According to DFT-PBEsol, ordered Ba0.5Sr0.5Hf0.5Ti0.5O3 [Pmmm] (remark: doubtful: it includes the strain energy of another functional's geometry) has an energy of mixing ΔE_mix (reference states: BaSrTi2O6 and BaSrHf2O6, both in space group Amm2) of 11.66 meV atom⁻¹.